(101) face of alpha-cristobalite SiO₂ carrying 4.9 hydroxyls per square nanometre as single silanols, O atom (in C7H12NOZr; bonded to H and Zr; accepting an H bond from O, donating an H bond to O) of the adsorbed product of the step O-Zr(C5H5)(NMe2)2* + H2O → O-Zr(C5H5)(NMe2)(OH)* + HNMe2 (earlier: ZrCp(NMe2)3 binds at O-H and loses NMe2 as HNMe2), adsorbed at a surface density of 0.61 × 10¹⁴ per cm² by HSE06 ΔSCF on r²SCAN+rVV10 geometries (remark: its lab check passed, but had no case like this; the product may have lower forms) -> O 1s binding energy (referenced to the vacuum level of the adsorbate-free surface, calibrated to one measured line) 537.08 eV, ΔEB(O 1s) relative to the substrate line -0.87 eV
TaAl₃ (001) [I4/mmm, tetragonal], outer planes as cut: AlTa/Al2/AlTa/Al2 at depths of 0.0/2.1/4.3/6.4 Å, axes: 3.8 × 3.8 × 8.6 Å by rev-vdW-DF2 (remark: not checked against measurements) -> surface formation energy (at mid-range chemical potentials) 2.5 J/m2, surface formation energy (Al-poor limit) 2.3 J/m2, surface formation energy (Al-rich limit) 2.7 J/m2
gaseous Al(NMe2)2(OH) by PBE0-D3(BJ) -> dipole moment 1.32 D, energy of the highest-lying occupied molecular orbital -5.97 eV, calculated E_gap (HOMO-LUMO) 5.50 eV, zero point energy 468.8 kJ/mol, standard molar entropy at 298 K 445 J/(mol K), harmonic wavenumber of the most intense infrared absorption 2972 1/cm
wurtzite AlN with As on 4.17% of the anion sites, stress-free, Al48N46As2 cell by PBEsol -> longitudinal sound velocity v33^D 10.54 km/s
Ge [Fd-3m, cubic], gallium at a substitutional germanium site at the extrinsic stacking fault on the (111) plane, net charge -1, measured from its energy on the bulk site by HSE06 on r²SCAN geometries (VASP) (remark: not checked against measurements) -> E_seg (cubic stacking, 1.2 Å from the fault midplane) 0.018 eV, E_site at d = 2.0 Å from the fault center (hexagonal layer) 0.013 eV, E_site at d = 4.5 Å from the fault center (hexagonal layer) 0.009 eV
free-standing (100)-cut membrane of rutile-structured TiO₂ (P42/mnm) comprising 5 cationic layers, clean surface by r²SCAN+rVV10 (remark: not checked against measurements; the k-mesh can miss a band edge) -> electron affinity (EA) based on the bulk conduction band edge, averaged over the top and bottom surfaces 5.50 eV
clean ruthenium (0001) surface, reaction SiMe3(NMe2) → C5H14NSi* + H* (by C-H scission; SiMe3(NMe2) = (dimethylamino)trimethylsilane), 1.01 nm² slab cell, gas phase at 10 Pa by transition-state theory on optB88-vdW//r²SCAN+rVV10 (remark: r2SCAN+rVV10 missed its lab check on sticking probabilities; assumes that the H is carried off) -> log10 of the net turnover frequency in s⁻¹ at 150 °C, neglecting competing reactions 4.4, log10 of the net turnover frequency in s⁻¹ at 250 °C, neglecting competing reactions 4.2, log10 of the net turnover frequency in s⁻¹ at 350 °C, neglecting competing reactions 3.7, log10 of the net turnover frequency in s⁻¹ at 450 °C, neglecting competing reactions 2.9
atomic N adsorbed on amorphous Al2O3 with 7.2 OH per nm², coverage 0.90 per nm² by r²SCAN+rVV10 (remark: one small patch, and a learned potential made the glass; the surface is metastable, as it has a lower form; at best metastable, as a reacted form is lower in r2SCAN+rVV10; a bond of the surface opens) -> adsorbate charge state from Bader charge analysis (net charge, electron gain negative) -0.93 e, vacuum level shift upon adsorption 0.26 eV, absolute Hirshfeld spin moment of the adsorbate 0.53 μ_B